Simulation summary

aqueous species Ni(OH)4²⁻, distorted tetrahedral, triplet by B3LYP-D4/C-PCM with no outer waters -> shortest Ni–OH bond length 1.975 angstrom, length of the longest nickel–hydroxide bond 1.997 angstrom